DFT results

Calculations on the reaction P=O + NH3 → P(NH2)-OH of one molecule with one P=O bond in P2O5-SiO2 glass with an atomic ratio Si:P of 8:1 (model composition Si32P4O74) (one typical site, bond length 1.46 Å, first shell of attacked P: O at 1.46, 1.55, 1.57, 1.58 Å, first shell of double-bonded O: 1 P) with rev-vdW-DF2 on r2SCAN+rVV10 geometries (remark: not checked against measurements; the glass is a bond-switching model; other bonds change too) yield a reactant complex energy with respect to the isolated molecule and the empty glass of -0.09 eV.
Calculations on interstitial O near the a-HfO2/a-InGaZnO4 interface (in amorphous HfO2, 3.9 Å away from interface 1, relaxed coordination 3 × Hf + 1 × O in charge state +2 and 3 × Hf in charge state -2) with r²SCAN (remark: one site in one model; not converged with the cell's size; the same calculation in HSE06 missed its lab check) yield a U_eff (q = +1) of 0.80 eV and a U_eff (q = 0) of 0.81 eV.
With LAK + Boltzmann transport with a constant mean free path, we obtain for NbRh (space group P4/mmm, #123) (r2SCAN-relaxed structure) (remark: the same calculation in r2SCAN missed its lab check; the lattice has imaginary phonons at 295 K in one or more functionals) a Hall carrier concentration n_H at 295 K (from the magnitude of the mean R_H) of 8.50 ×10²² cm⁻³ and a carrier Hall mobility normalised to a mean free path of 1 nm at 295 K of 1.26 cm² V⁻¹ s⁻¹.
With PBEsol on HSE06 geometries, we obtain for O_As in cubic GaAs (charge 0, spin 1/2, about C3v symmetry, nucleus: As with 4 Ga at 2.45 to 2.51 Å, 4.57 Å from the atom with the most spin, mean of 6 alike) (remark: this charge is never the stable one) a ⁷⁵As nuclear quadrupole coupling constant of 30.3 MHz and a Voronoi spin population of the atom of 0.009 electrons.
Calculations on the S_Si-v_Si associate in Si-I (charge -1, spin 1/2, about Cs symmetry, nucleus: Si with 3 Si at 2.36 to 2.43 Å, with the most spin, mean of 2 alike) with r2SCAN on HSE06 geometries (remark: sensitive to the k-mesh; rough, as it's sensitive to the k-mesh; the isotropic part lacks core polarization) yield an isotropic hyperfine interaction with the ²⁹Si nucleus of -505 MHz and a ²⁹Si dipolar hyperfine coupling T (A∥ = a_iso + 2T) of -19.5 MHz.
With RPBE, we obtain for tantalum at the Σ3 (112)[1-10] symmetric tilt grain boundary in fcc rhodium (solute concentration at the boundary of 1 atom/0.71 nm²) (remark: only its sign in r2SCAN was checked against measurements) a ΔW_sep per solute atom (Rice-Wang), solute at the most stable site of either fracture surface, negative for embrittlement of -0.34 eV.
With r²SCAN, we obtain for an O atom (bonded to 1 Ga and 3 Zn; 2.31 Å from the defect) at an O vacancy (charge +2; the missing O was bonded to 1 In, 1 Ga and 2 Zn; nearest metals Zn at 2.1 Å, Zn at 2.2 Å, Ga at 2.2 Å, In at 2.3 Å and Ga at 2.9 Å) in a-InGaZnO4 cooled at a rate of 3 × 10¹² K/s (remark: such values missed their lab check; a learned potential made the glass) an oxygen-17 quadrupolar coupling C_Q of 3.37 MHz and an EFG asymmetry parameter η of 0.80.
Calculations on the reaction [S]* + Mo(NtBu)2(NMe2)2 → NMe2* + [S]Mo(NtBu)2(NMe2)* (Mo(NtBu)2(NMe2)2 = bis(tert-butylimido)bis(dimethylamido)molybdenum) at a full inhibitor layer of butanethiol (bound by BuSH → C4H9* + S* + ½ H2; 2.7 per nm²) on W(110) (clean surface) (surface cell area 1.48 nm²) with r2SCAN+rVV10 (remark: not checked against measurements) yield a reaction energy from the separated reactants to the adsorbed products of 0.52 eV.
Calculations on a short-circuited RhAl(110)/Hf0.5Zr0.5O2(001)/RhAl(110) capacitor with a ferroelectric Pca2_1 film (8 cation planes thick, ordered alloy, CsCl-type RhAl strained to fit the film, abrupt single-domain model, polarization counted from cubic fluorite, polarized from bottom to top, with one O vacancy in the outermost layer at the top interface, one per 79 Å², neutral cell) with r2SCAN+rVV10 (remark: not checked against measurements) yield a shortest vacancy–Zr distance after geometry optimization of 2.02 angstrom, a shortest vacancy–Rh distance after geometry optimization of 2.10 angstrom, a shortest vacancy–O distance after geometry optimization of 2.11 angstrom, a shortest vacancy–Hf distance after geometry optimization of 1.85 angstrom and a shortest vacancy–Al distance after geometry optimization of 2.82 angstrom.
With r2SCAN on r2SCAN+rVV10 geometries, we obtain for an unsupported (001) nanosheet comprising 3 cationic layers of orthorhombic Pca21-ZrO2 (polarization along c, 1 F⁻ adsorbed on the positive surface and 1 O replaced by F on the negative surface per 27 Å² cell) (remark: not checked against measurements) a specific surface energy (mean of both faces, relative to the crystal and free HF and H2O at 0 K) of 0.98 J/m^2, an E − E_ref (ref.: bulk monoclinic P21/c with isolated HF and H2O at 0 K) of 596.9 meV per cation, a bulk energy of the parent phase with respect to monoclinic P21/c bulk of 50.0 meV per cation and a vacuum level difference between the polar faces (positive minus negative) of -1.38 eV.
Calculations on HfI4 adsorbed on a full inhibitor layer of butanethiol (bound by BuSH + OH* → C4H9S* + H2O; 3.3 per nm²), less one molecule per cell, on amorphous HfO2 film surface with an areal OH density of 6.7/nm² (in-plane cell area 1.19 nm², pressure of the gas 10 Pa) with transition-state theory on ωB97M-V//r2SCAN+rVV10 (remark: not checked against measurements; one patch of a glass that a learned potential made; with estimated vibrations) yield a lg θ_eq for molecular adsorption at 250 °C, with no reactions considered of 0.0.
Calculations on the reaction O-H* + InCp → O-In* + CpH (first ligand exchange) on hydroxylated bixbyite In2O3(111) with 3.4 bridging OH/nm² (1.78 nm² supercell) with HSE06-D3(BJ)//r2SCAN+rVV10 (remark: r2SCAN+rVV10 missed its lab check on barriers; a higher saddle may lie on the way; a lower path may exist; its electronic state is in doubt) yield an activation energy from the adsorbed state of 1.22 eV.